scission of SiF2I* into SiF2* and I* on Si-terminated MnP-type RhSi(011) (cell axes ordered b < a < c); optB88-vdW//rev-vdW-DF2 (remark: the same calculation in rev-vdW-DF2 missed its lab check; the saddle has no imaginary mode on a rigid slab); activation barrier from the adsorbed reactant: 0.01 eV
hydroxylated m-HfO2(-111) with terminal and bridging OH coverages of 2.3 and 2.3 nm⁻², N atom (in C10H24MoN3; bonded to C and Mo) of the adsorbed product of the step O-H* + Mo(NtBu)2(NMe2)2 → O-Mo(NtBu)2(NMe2)* + HNMe2, coverage 0.76 per nm²; PBEsol ΔSCF on r2SCAN+rVV10 geometries (remark: not checked against measurements; the product may have lower forms); core-level N 1s binding-energy shift (relative to N bonded to C and Mo in gaseous Mo(NtBu)2(NMe2)2): 0.49 eV
amorphous SiO2 of low density, one CO molecule; transition-state theory on r2SCAN on r2SCAN+rVV10 geometries (remark: not checked against measurements; the glass is a bond-switching model; uncertain by an order of magnitude or more; a real film may be far more permeable); log10 of the permeability in mol/(m s Pa) (dilute gas, 25 °C, median over 5 cells): -16.7; log10 of the permeability in mol/(m s Pa) (dilute gas, 200 °C, median over 5 cells): -16.0; log10 of the permeability in mol/(m s Pa) (dilute gas, 400 °C, median over 5 cells): -15.4; log10 of the permeability in mol/(m s Pa) (dilute gas, 900 °C, median over 5 cells): -14.7
decomposition of surface-bound CH3C(CH)O to surface-bound CH3CCH and oxygen adatom on Mo(110); harmonic transition-state theory on optB88-vdW//rev-vdW-DF2 (remark: the same calculation in rev-vdW-DF2 missed its lab check on barriers); log10 of the forward rate constant in s⁻¹ (200 °C): 12.0; log10 of the forward rate constant in s⁻¹ (300 °C): 12.2; log10 of the forward rate constant in s⁻¹ (400 °C): 12.3; log10 of the backward rate constant in s⁻¹ (300 °C, per site at unit coverages): -8.1